* second transition state in the aqueous oxidation of the Si-H bond of SiH3-H by ClO⁻, 3 further explicit waters, etchant at 1 mol/L, multistep oxidation; at this point: H-O forms, Si-H breaks and O-Cl breaks: B3LYP-D4/C-PCM Si-H distance (bond to the leaving group) 1.582 Å, magnitude of the imaginary frequency 628 cm-1
* first intermediate in the aqueous cleavage of the Si-H bond of SiH(GeH3)(OH)-H (a cluster model of SiGe) by OH⁻, 3 further explicit waters, etchant at 1 mol/L, associative path; at this point: adduct: B3LYP-D4/C-PCM Si-H distance (bond to the leaving group) 1.491 Å
* second transition state in the aqueous cleavage of the Si-H bond of SiH-H on an edge of a ten-atom cage cut from silicon and capped with H, as on a (100) face (a cluster model of silicon) by NH2O⁻, 3 further explicit waters, etchant at 1 mol/L, associative path; at this point: Si-H breaks and H transfer: B3LYP-D4/C-PCM Si-H distance (bond to the leaving group) 2.128 Å, magnitude of the imaginary frequency 540 cm-1
* fifth transition state in the aqueous oxidation of the Si-H bond of SiF3-H by H2O2 with F⁻, 3 further explicit waters, etchant at 1 mol/L, its parts already together, multistep oxidation; at this point: H-O forms, Si-H breaks and O-O breaks: B3LYP-D4/C-PCM Si-H distance (bond to the leaving group) 1.554 Å, magnitude of the imaginary frequency 612 cm-1
* second transition state in the aqueous cleavage of the Si-H bond of Si(SiH3)3-H (a cluster model of silicon) by OH⁻, 4 further explicit waters, etchant at 1 mol/L, associative path; at this point: Si-H breaks and H transfer: B3LYP-D4/C-PCM Si-H distance (bond to the leaving group) 2.136 Å, magnitude of the imaginary frequency 506 cm-1
* transition state of the gas-phase ligand exchange SiH2I2 + SiH2I2 → SiHI3 + SiH3I, singlet-state reaction: ωB97X-D3(BJ) Si-H distance (breaking bond) 1.59 Å, Si-H Mayer bond order (breaking bond) 0.48, Si-I distance (breaking bond) 2.75 Å, Si-I Mayer bond order (breaking bond) 0.63, Si-I distance (forming bond) 2.85 Å, Si-I Mayer bond order (forming bond) 0.54
* transition state in the aqueous oxidation of the Si-H bond of Si-H on the dimer of a nine-atom cage cut from Si(100) and capped with H (a cluster model of silicon) by peracetic acid with HF, 3 further explicit waters, etchant at 1 mol/L, its parts already together, one-step oxidation; at this point: Si-O forms, H-O forms, Si-H breaks, O-O breaks and 4 H transfers: B3LYP-D4/C-PCM Si-H distance (bond to the leaving group) 1.559 Å, magnitude of the imaginary frequency 583 cm-1, Si-O distance (forming bond) 1.825 Å, angle between the forming bond and the bond to the leaving group 63 degrees
* second transition state in the aqueous cleavage of the Si-H bond of Si(OSiH3)2(SiH3)-H (a cluster model of silicon's native oxide) by water (helped by H3PO4), 3 further explicit waters, etchant at 1 mol/L, associative path; at this point: Si-H breaks and H transfer: B3LYP-D4/C-PCM Si-H distance (bond to the leaving group) 1.760 Å, magnitude of the imaginary frequency 929 cm-1
* first transition state in the aqueous oxidation of the Si-H bond of Si(SiH3)(OH)2-H (a cluster model of silicon) by ClO⁻, 3 further explicit waters, etchant at 1 mol/L, multistep oxidation; at this point: Si-O forms: B3LYP-D4/C-PCM Si-H distance (bond to the leaving group) 1.479 Å, magnitude of the imaginary frequency 57 cm-1, Si-O distance (forming bond) 2.263 Å, angle between the forming bond and the bond to the leaving group 79 degrees